Simulation summary

rhombohedral ordered GeS0.25Se0.25Te0.5 (space group R3m, no. 160), R3m-ordered, unlike-pair fraction 40% by PET-MAD-S 1.6 (machine-learned potential) → volume 25.2 Å³ per atom
tetragonal Co2AgCu3 (space group P4/mmm, no. 123) by DFT (PBEsol) → volume 12.0 Å³ per atom